First-principles data

Calculations on Ti diffusion in bulk fcc Ir with RPBE (remark: the same calculation in r2SCAN missed its lab check) yield an energy of the substitutional Ti above the most stable state of Ti there of 0.00 eV and an energy of the pair of substitutional Ti and a vacancy on Ir sites above the most stable state of Ti there of 1.50 eV.